Computed values

When a surface O atom (bonded to 3 La, and to Al of the adsorbate; 0.4 Å below the adsorbate-free surface's top heavy atom) beside the adsorbed product of the step O-H* + O-AlMe2* → (O)2AlMe* + CH4 (earlier: AlMe3 monomer binds at O-H and loses Me as CH4) on (0001)-oriented hexagonal La$_{2}$O$_{3}$ with a hydroxylated surface carrying 10.0 OH sites per nm² (coverage 0.83 per nm²) is calculated with r2SCAN ΔSCF on r2SCAN+rVV10 geometries (remark: its lab check passed, but had no case like this; one of several forms of this termination; the surface is metastable, as it has a lower form; the product may have lower forms; a little less sure, as it converged slowly), the core-level O 1s binding energy (from the vacuum level of the adsorbate-free surface, calibrated to one measured line) is 532.67 eV. When an O atom (bonded to 2 Si of the surface) of reacted H2O2 (split into H2O (with no bond to the surface) and O (on Si)) on Si(111), with one Cl on each top Si atom (coverage 0.87 per nm²) is calculated with r2SCAN ΔSCF on r2SCAN+rVV10 geometries (remark: other products may be lower), the core-level O 1s binding energy (from the vacuum level of the adsorbate-free surface, calibrated to one measured line) is 536.76 eV. When an O atom (in C5H7NiO2; bonded to C and Ni; one of 2 alike) of the adsorbed product of the step O-H* + Ni(acac)2 → O-Ni(acac)* + Hacac on silanol-terminated SiO$_{2}$ (α-cristobalite, (101) face) with 4.9 single ≡Si–OH sites per nm² (coverage 0.61 per nm²) is calculated with HSE06 ΔSCF on r2SCAN+rVV10 geometries (remark: its lab check passed, but had no case like this; the product may have lower forms), the core-level O 1s binding energy (from the vacuum level of the adsorbate-free surface, calibrated to one measured line) is 537.53 eV and the core-level O 1s binding-energy shift (relative to the substrate's own line) is -0.42 eV. We ran r2SCAN ΔSCF on r2SCAN+rVV10 geometries on a surface O atom (bonded to 3 Hf, and to Mg of the adsorbate; 0.6 Å below the adsorbate-free surface's top heavy atom; one of 2 alike) beside intact adsorbed MgCp2 on bare monoclinic HfO2(-111) (coverage 0.76 per nm²) (remark: its lab check passed, but had no case like this; partly dissociated, with a bond stretched by over 18%) and found that its core-level O 1s binding energy (from the vacuum level of the adsorbate-free surface, calibrated to one measured line) is 535.14 eV, its core-level O 1s binding-energy shift (relative to the substrate's own line) is -0.34 eV, its initial-state part of the O 1s shift (relative to the substrate's own line) is -0.35 eV and its final-state (screening) part of the O 1s shift (relative to the substrate's own line) is 0.01 eV. We ran r2SCAN ΔSCF on an O atom (bonded to 3 Hf at 2.03 to 2.11 Å; 3.6 Å into the amorphous HfO2 from the electrode's outer plane) in a stack of TiN(111)/amorphous HfO$_{2}$/TiN(111) with an excess of 5.2 O atoms nm⁻² (remark: atoms' shifts narrowly missed their lab check; one small model of the interface; the stack has a lower, rebuilt form; the oxide's binding energies are probably too high) and found that its core-level O 1s binding energy (from the Fermi level, calibrated to one measured line) is 531.74 eV. We ran HSE06 ΔSCF on r2SCAN+rVV10 geometries on an O atom (in a molecule with no bond to the surface; bonded to C and Hf; accepting an H bond from O) of intact adsorbed Hf(MeCp)2Me(OMe) on α-Al$_{2}$O$_{3}$ (0001) (hydroxylated, bridging OH: 15.3 nm⁻²) (coverage 0.73 per nm²) (remark: its lab check passed, but had no case like this) and found that its core-level O 1s binding energy (from the vacuum level of the adsorbate-free surface, calibrated to one measured line) is 535.49 eV and its core-level O 1s binding-energy shift (relative to the substrate's own line) is 1.33 eV. We ran r2SCAN ΔSCF on r2SCAN+rVV10 geometries on an O atom (bonded to Mo, and to Ti of the surface) of intact adsorbed MoOCl4 on bare C54-TiSi2(001) (coverage 0.64 per nm²) (remark: its lab check passed, but had no case like this; the thin slab distorts; the surface is metastable, as it has a lower form; partly dissociated, with a bond stretched by over 18%; at best metastable, as a reacted form is lower) and found that its core-level O 1s binding energy (from the Fermi level, calibrated to one measured line) is 529.26 eV. When an O atom (bonded to 1 Nb at 1.98 Å and 3 Ru at 2.14 to 2.20 Å; bonded to the added Nb; 1.5 Å outside the electrode's outer plane) at Nb on Si's site (2.5 Å into the amorphous SiO2 from the electrode's outer plane) in a stack of amorphous SiO2 between Ru(0001) electrodes with 1.1 more O per nm² is calculated with LAK ΔSCF on r2SCAN geometries (remark: atoms' shifts narrowly missed their lab check; one small model of the interface; the oxide's binding energies are probably too high), the core-level O 1s binding energy (from the Fermi level, calibrated to one measured line) is 530.27 eV. We ran PBEsol ΔSCF on r2SCAN+rVV10 geometries on a surface O atom (bonded to 3 Zr, and to Hf of the adsorbate; 1.0 Å below the adsorbate-free surface's top heavy atom) beside intact adsorbed Hf(OMe)4 on hydroxylated monoclinic ZrO$_{2}$($\bar{1}$11) surface (4.5 bridging OH/nm²) (coverage 0.75 per nm²) (remark: its lab check passed, but had no case like this; a bond of the surface opens) and found that its core-level O 1s binding energy (from the vacuum level of the adsorbate-free surface, calibrated to one measured line) is 534.95 eV and its core-level O 1s binding-energy shift (relative to the substrate's own line) is 0.12 eV. When a surface O atom (bonded to 2 Zn, and to In of the adsorbate; 0.1 Å above the adsorbate-free surface's top heavy atom) beside the adsorbed product of the step O-InMe(dmp)* + H2O → O-In(OH)(dmp)* + CH4 (earlier: InMe2(dmp) binds at O-H and loses Me as CH4; dmp = 3-dimethylaminopropyl) on (0001) face of wurtzite-structure ZnO after hydroxylation, carrying 5.6 OH bridges per nm² (coverage 0.92 per nm²) is calculated with PBEsol ΔSCF on r2SCAN+rVV10 geometries (remark: its lab check passed, but had no case like this; the slab has an unscreened polarization field; the slab's own field lowers the top's lines by roughly 0.2 eV against the substrate's; the product may have lower forms), the core-level O 1s binding energy (from the vacuum level of the adsorbate-free surface, calibrated to one measured line) is 532.64 eV and the core-level O 1s binding-energy shift (relative to the substrate's own line) is -0.88 eV. When an O atom (in ClMoO2; bonded to Mo, and to Cu of the surface) of the adsorbed product of the step MoO2Cl2 → MoO2Cl* + Cl* on uncovered (110) face of copper (coverage 0.93 per nm²) is calculated with RPBE ΔSCF on r2SCAN+rVV10 geometries (remark: its lab check passed, but had no case like this; not fully relaxed in its magnetic state; the product may have lower forms), the core-level O 1s binding energy (from the Fermi level, calibrated to one measured line) is 530.25 eV. We ran r2SCAN ΔSCF on r2SCAN+rVV10 geometries on an O atom (in C9H9O3Ru; bonded to C; O-C 1.14 Å) of the adsorbed product of the step Ru(dmbd)(CO)3 → C9H9O3Ru* + H* (Ru(dmbd)(CO)3 dissociates at a C-H bond of one of the diene's methyls; dmbd = 2,3-dimethylbutadiene) on 0.25 ML O(fcc)/Pt(111)-(2×2) (coverage 0.94 per nm²) (remark: its lab check passed, but had no case like this; the program warned about the relaxation's electronic state; the product may have lower forms) and found that its core-level O 1s binding energy (from the Fermi level, calibrated to one measured line) is 532.65 eV.